rev-vdW-DF2 predicts that the band of the antisymmetric Si-O stretch of O bonded to C and Si (mixed with the skeletal bend at Si bonded to C and three O; one mode per cell) at the reacting site after the step O-H* + SiPh(OMe)3 → O-SiPh(OMe)2* + MeOH on Q³ α-cristobalite SiO2(101) surface (4.9 SiOH nm⁻²) (cell area 1.6 nm²) (remark: not checked against measurements; the product may have lower forms) has an IR band intensity per simulation cell (electric field along the surface normal) of 1.7 km/mol.
rev-vdW-DF2 gives the band of the rock of CH3 bonded to Ge (2 modes per cell) at the reacting site after the step SiH3CH3(g) → SiH3* + CH3* (at the two atoms of one dimer (bare Ge and bare Ge)) on (001) face of silicon (2×1 structure, rest of the surface covered with H) (cell area 2.4 nm²) (remark: not checked against measurements; the product may have lower forms) an IR band intensity per simulation cell (electric field along the surface normal) of 0.3 km/mol.